DFT results

[r2SCAN] Ca2AuSn [P4/mmm]: ρ × λ (worst axis) = 27.7 ×10⁻¹⁶ Ω m²
[r2SCAN] Ca3Cu7Ge4 [Imm2]: ρ × λ (worst axis) = 47.9 ×10⁻¹⁶ Ω m²
[r2SCAN] Co2TiSn [P63/mmc]: ρ × λ (worst axis) = 52.0 ×10⁻¹⁶ Ω m², spin polarization of the current = 100 %
[r2SCAN] MnCoRh2 [P4/mmm]: ρ × λ (worst axis) = 10.5 ×10⁻¹⁶ Ω m², spin polarization of the current = 28 %
[r2SCAN] Pd5In [Cmmm, #65]: ρ × λ (worst axis) = 12.7 ×10⁻¹⁶ Ω m²
[r2SCAN] La4RuGa [C2/c, #15]: ρ × λ (worst axis) = 46.4 ×10⁻¹⁶ Ω m², spin polarization of the current = 18 %
[r2SCAN] Pt3Zn [C2/m, #12]: ρ × λ (worst axis) = 11.9 ×10⁻¹⁶ Ω m²
[r2SCAN] Mg5Pt2Bi2 [Cmce, #64]: ρ × λ (worst axis) = 30.5 ×10⁻¹⁶ Ω m²
[r2SCAN] Nb7Ru [I4/mmm, #139]: ρ × λ (worst axis) = 11.0 ×10⁻¹⁶ Ω m²
[r2SCAN] YPd8Au2 [C2/m, #12]: ρ × λ (worst axis) = 19.9 ×10⁻¹⁶ Ω m²
[r2SCAN] Zr6MoSb2 [P-62m, #189]: ρ × λ (worst axis) = 43.1 ×10⁻¹⁶ Ω m²
[r2SCAN] TiV2PtN [P4/mmm, #123]: ρ × λ (worst axis) = 34.9 ×10⁻¹⁶ Ω m²
[r2SCAN] Ca2LaZn6 [P6/mmm, #191]: ρ × λ (worst axis) = 17.2 ×10⁻¹⁶ Ω m²
[r2SCAN+rVV10] Rb3Y2ZrS6 [C2/m, #12]: ρ × λ (worst axis) = 88.4 ×10⁻¹⁶ Ω m²
[r2SCAN] Ba2SrPd2 [P4/mbm]: ρ × λ (worst axis) = 92.0 ×10⁻¹⁶ Ω m²
[r2SCAN] WNi2RhPt2 [Pmc2_1, #26]: ρ × λ (worst axis) = 18.5 ×10⁻¹⁶ Ω m², spin polarization of the current = 5 %